Compound	System	Theory	Remark	Result
amorphous In-Ga-Zn-O (In:Ga:Zn = 3:1:2)	O atom (bonded to 2 In and 1 Zn at 1.87 to 2.06 Å), melt-quench model no. 2, without defects	LAK on r²SCAN geometries	such values missed their lab check; a learned potential made the glass	¹⁷O quadrupolar coupling constant C_Q 3.01 MHz
low-density amorphous InGaZnO₄ (4.75 g/cm³)	O atom (bonded to 2 In and 1 Ga; 3.12 Å from the defect) at an O vacancy holding one H (charge +1; as H on metal; the missing O was bonded to 2 In and 1 Ga; nearest metals Ga at 1.8 Å, In at 2.3 Å, In at 2.7 Å, Zn at 3.2 Å and In at 3.5 Å)	HSE06 on r²SCAN geometries	such values missed their lab check; a learned potential made the glass	¹⁷O quadrupolar coupling constant C_Q 5.68 MHz
amorphous In-Ga-Zn-O (In:Ga:Zn = 1:1:4)	O atom (bonded to 1 Ga and 2 Zn at 1.82 to 1.94 Å), melt-quench model no. 4, without defects	LAK on r²SCAN geometries	such values missed their lab check; a learned potential made the glass	¹⁷O quadrupolar coupling constant C_Q 5.19 MHz
amorphous In-Ga-Zn oxide (In:Ga:Zn = 2:1:1)	O atom (bonded to 2 In and 2 Zn; 2.51 Å from the defect) at an O vacancy holding two H (charge +2; as one H on metal and a hydroxyl; the missing O was bonded to 1 In, 1 Ga and 2 Zn; nearest metals In at 1.8 Å, Zn at 2.0 Å, Zn at 2.2 Å, Ga at 2.4 Å and Zn at 3.6 Å)	HSE06 on r²SCAN geometries	such values missed their lab check; a learned potential made the glass	¹⁷O quadrupolar coupling constant C_Q -2.65 MHz
amorphous Ga-Zn oxide (Ga:Zn = 5:1)	O atom (bonded to 1 Ga and 3 Zn at 1.86 to 2.14 Å), defect-free, quenched sample 2	HSE06 on r²SCAN geometries	such values missed their lab check; a learned potential made the glass	¹⁷O quadrupolar coupling constant C_Q 2.53 MHz
amorphous form of In₂O₃	O atom (bonded to 4 In; 3.74 Å from the defect) at an O vacancy (charge +2; the missing O was bonded to 4 In; nearest metals In at 2.0 Å, In at 2.4 Å, In at 2.5 Å, In at 2.7 Å and In at 3.2 Å)	HSE06 on r²SCAN geometries	such values missed their lab check; a learned potential made the glass; includes a lasting rearrangement of the glass	¹⁷O quadrupolar coupling constant C_Q 5.52 MHz
amorphous In-Ga-Zn-O (In:Ga:Zn = 3:1:1)	O atom (bonded to 2 In and 1 Ga; 1.94 Å from the defect) at interstitial H (charge -1; as a hydroxyl; nearest metals In at 2.7 Å, In at 2.7 Å, In at 2.9 Å, In at 3.0 Å and Ga at 3.0 Å)	HSE06 on r²SCAN geometries	such values missed their lab check; a learned potential made the glass; metals trap two of the electrons, and in HSE06 such forms are almost never as stable as charge +1; the sign means little, as η is near 1	¹⁷O quadrupolar coupling constant C_Q -3.08 MHz
amorphous In-Ga-Zn oxide (In:Ga:Zn = 1:3:6)	O atom (bonded to 1 In, 1 Ga and 1 Zn; 3.46 Å from the defect) at an O vacancy (charge +2; the missing O was bonded to 1 In, 2 Ga and 1 Zn; nearest metals Zn at 2.3 Å, In at 2.6 Å, Ga at 2.8 Å, Ga at 2.9 Å and Ga at 3.1 Å)	DFT-r2SCAN	such values missed their lab check; a learned potential made the glass	¹⁷O quadrupolar coupling constant C_Q 6.63 MHz; EFG asymmetry parameter η 0.53
amorphous indium-zinc oxide (1:1 In:Zn)	O atom (bonded to 2 In and 2 Zn at 1.91 to 2.20 Å), melt-quench model no. 1, without defects	r²SCAN with semicore states	such values missed their lab check; a learned potential made the glass	¹⁷O quadrupolar coupling constant C_Q -2.31 MHz
amorphous In-Ga-Zn-O (In:Ga:Zn = 2:3:1)	O atom (bonded to 2 Ga and 1 Zn; 3.33 Å from the defect) at an O vacancy (charge +2; the missing O was bonded to 1 In and 2 Ga; nearest metals Ga at 2.2 Å, In at 2.3 Å, Ga at 2.4 Å, Ga at 3.4 Å and Zn at 3.5 Å)	DFT-r2SCAN	such values missed their lab check; a learned potential made the glass	¹⁷O quadrupolar coupling constant C_Q 5.56 MHz; EFG asymmetry parameter η 0.46
amorphous indium-zinc oxide (2:1 In:Zn)	O atom (bonded to 3 In at 2.07 to 2.11 Å), melt-quench model no. 2, without defects	LAK on r²SCAN geometries	such values missed their lab check; a learned potential made the glass	¹⁷O quadrupolar coupling constant C_Q 2.42 MHz
amorphous In-Ga-Zn-O (In:Ga:Zn = 1:4:1)	O atom (bonded to 3 Ga; to 1 In and 3 Ga without the defect; 3.28 Å from the defect) at an O vacancy (charge +2; the missing O was bonded to 1 In and 2 Ga; nearest metals Ga at 2.4 Å, In at 2.5 Å, Ga at 2.9 Å, Ga at 2.9 Å and Ga at 3.3 Å)	HSE06 on r²SCAN geometries	such values missed their lab check; a learned potential made the glass	¹⁷O quadrupolar coupling constant C_Q -3.33 MHz
amorphous indium-zinc oxide (1:5 In:Zn)	O atom (bonded to 1 In and 3 Zn; 3.12 Å from the defect) at interstitial H (charge -1; as H on metal; nearest metals Zn at 1.6 Å, In at 2.1 Å, Zn at 2.6 Å, Zn at 3.2 Å and Zn at 3.2 Å)	LAK on r²SCAN geometries	such values missed their lab check; a learned potential made the glass; usually not the lowest form at this charge	¹⁷O quadrupolar coupling constant C_Q -1.40 MHz
amorphous In-Ga-Zn-O (In:Ga:Zn = 2:2:1)	O atom (bonded to 2 In, 1 Ga and 1 Zn; 3.49 Å from the defect) at interstitial H (charge +1; as a hydroxyl; nearest metals In at 2.3 Å, Ga at 2.6 Å, In at 2.6 Å, In at 2.7 Å and Ga at 2.9 Å)	LAK on r²SCAN geometries	such values missed their lab check; a learned potential made the glass; the sign means little, as η is near 1	¹⁷O quadrupolar coupling constant C_Q 1.81 MHz
amorphous In-Ga-Zn-O (In:Ga:Zn = 1:2:1)	O atom (bonded to 1 In and 2 Ga; 3.95 Å from the defect) at an O vacancy holding two H (charge 0; as two H on metals; the missing O was bonded to 1 Ga and 3 Zn; nearest metals Zn at 1.7 Å, Zn at 1.9 Å, Zn at 1.9 Å, Ga at 2.4 Å and In at 3.5 Å)	DFT-r2SCAN	such values missed their lab check; a learned potential made the glass; includes a lasting rearrangement of the glass	¹⁷O quadrupolar coupling constant C_Q 6.16 MHz; EFG asymmetry parameter η 0.49
amorphous In-Ga-Zn-O (In:Ga:Zn = 1:3:2)	O atom (bonded to 1 In and 2 Ga at 1.84 to 2.35 Å), melt-quench model no. 7, without defects	HSE06 on r²SCAN geometries	such values missed their lab check; a learned potential made the glass	¹⁷O quadrupolar coupling constant C_Q 6.10 MHz
amorphous In-Ga-Zn-O (In:Ga:Zn = 4:2:3)	O atom (bonded to 2 In and 1 Ga; 3.51 Å from the defect) at an O vacancy (charge 0; the missing O was bonded to 2 In and 1 Ga; nearest metals Ga at 1.6 Å, In at 1.8 Å, In at 1.9 Å, In at 3.1 Å and Ga at 3.3 Å)	LAK on r²SCAN geometries	such values missed their lab check; a learned potential made the glass	¹⁷O quadrupolar coupling constant C_Q 4.61 MHz
amorphous In-Ga-Zn oxide (In:Ga:Zn = 10:1:1)	O atom (bonded to 3 In and 1 Zn; 3.06 Å from the defect) at interstitial H (charge -1; as H on metal; nearest metals In at 1.7 Å, In at 2.2 Å, Zn at 2.3 Å, Zn at 3.4 Å and In at 3.5 Å)	HSE06 on r²SCAN geometries	such values missed their lab check; a learned potential made the glass; usually not the lowest form at this charge; includes a lasting rearrangement of the glass	¹⁷O quadrupolar coupling constant C_Q 4.04 MHz
amorphous indium-zinc oxide (1:3 In:Zn)	O atom (bonded to 2 In and 2 Zn; 3.18 Å from the defect) at an O vacancy holding one H (charge -1; as H on metal; the missing O was bonded to 3 In and 1 Zn; nearest metals In at 1.7 Å, Zn at 2.0 Å, Zn at 2.2 Å, Zn at 2.7 Å and Zn at 3.0 Å)	DFT-r2SCAN	such values missed their lab check; a learned potential made the glass; it may ionize in a larger cell; metals trap two of the electrons, and in HSE06 such forms are almost never as stable as charge +1	¹⁷O quadrupolar coupling constant C_Q 3.04 MHz; EFG asymmetry parameter η 0.37
amorphous In-Ga-Zn-O (In:Ga:Zn = 4:1:1)	O atom (bonded to 3 In at 2.04 to 2.11 Å), melt-quench model no. 4, without defects	LAK on r²SCAN geometries	such values missed their lab check; a learned potential made the glass	¹⁷O quadrupolar coupling constant C_Q 5.63 MHz
amorphous In-Ga-Zn oxide (In:Ga:Zn = 1:1:2)	O atom (bonded to 1 In, 1 Ga and 1 Zn; 3.45 Å from the defect) at interstitial H (charge +1; as a hydroxyl; nearest metals Zn at 2.3 Å, Zn at 2.5 Å, Ga at 2.5 Å, In at 2.9 Å and Ga at 3.0 Å)	HSE06 on r²SCAN geometries	such values missed their lab check; a learned potential made the glass	¹⁷O quadrupolar coupling constant C_Q 5.07 MHz
amorphous indium-zinc oxide (1:2 In:Zn)	O atom (bonded to 3 In; to 3 In and 1 Zn without the defect; 2.77 Å from the defect) at an O vacancy holding one H (charge +1; as H on metal; the missing O was bonded to 1 In and 3 Zn; nearest metals Zn at 1.6 Å, Zn at 2.3 Å, In at 2.3 Å, Zn at 2.9 Å and Zn at 3.6 Å)	LAK on r²SCAN geometries	such values missed their lab check; a learned potential made the glass; includes a lasting rearrangement of the glass	¹⁷O quadrupolar coupling constant C_Q 1.62 MHz
amorphous In-Ga-Zn-O (In:Ga:Zn = 3:2:1)	O atom (bonded to 1 In and 2 Ga at 1.88 to 2.11 Å), melt-quench model no. 2, without defects	r²SCAN with semicore states	such values missed their lab check; a learned potential made the glass	¹⁷O quadrupolar coupling constant C_Q 4.42 MHz
amorphous indium-zinc oxide (5:1 In:Zn)	O atom (bonded to 3 In; 2.26 Å from the defect) at interstitial H (charge -1; as a hydroxyl; nearest metals In at 2.4 Å, In at 2.7 Å, In at 2.7 Å, In at 2.7 Å and In at 2.8 Å)	LAK on r²SCAN geometries	such values missed their lab check; a learned potential made the glass; it may ionize in a larger cell; metals trap two of the electrons, and in HSE06 such forms are almost never as stable as charge +1; the sign means little, as η is near 1	¹⁷O quadrupolar coupling constant C_Q -2.52 MHz
amorphous In-Ga-Zn-O (In:Ga:Zn = 5:1:3)	O atom (bonded to 1 In and 3 Zn; 3.93 Å from the defect) at an O vacancy (charge +2; the missing O was bonded to 4 In; nearest metals In at 2.2 Å, In at 2.4 Å, In at 2.4 Å, In at 2.4 Å and Zn at 3.6 Å)	LAK on r²SCAN geometries	such values missed their lab check; a learned potential made the glass; the sign means little, as η is near 1	¹⁷O quadrupolar coupling constant C_Q 2.04 MHz
amorphous indium-gallium oxide (1:5 In:Ga)	O atom (bonded to 2 In and 2 Ga; 2.47 Å from the defect) at interstitial H (charge -1; as H on metal; nearest metals Ga at 1.6 Å, Ga at 2.0 Å, Ga at 2.4 Å, In at 3.1 Å and Ga at 3.2 Å)	DFT-r2SCAN	such values missed their lab check; a learned potential made the glass; usually not the lowest form at this charge	¹⁷O quadrupolar coupling constant C_Q -2.88 MHz; EFG asymmetry parameter η 0.71
amorphous Ga-Zn oxide (Ga:Zn = 1:5)	O atom (bonded to 1 Ga and 2 Zn; 2.80 Å from the defect) at interstitial H (charge -1; as H on metal; nearest metals Zn at 1.7 Å, Zn at 1.8 Å, Zn at 2.6 Å, Zn at 3.3 Å and Zn at 3.3 Å)	HSE06 on r²SCAN geometries	such values missed their lab check; a learned potential made the glass; usually not the lowest form at this charge	¹⁷O quadrupolar coupling constant C_Q 4.43 MHz
amorphous form of Ga₂O₃	O atom (bonded to 3 Ga at 1.85 to 1.95 Å), melt-quench model no. 4, without defects	DFT-r2SCAN	such values missed their lab check; a learned potential made the glass	¹⁷O quadrupolar coupling constant C_Q 4.72 MHz; EFG asymmetry parameter η 0.60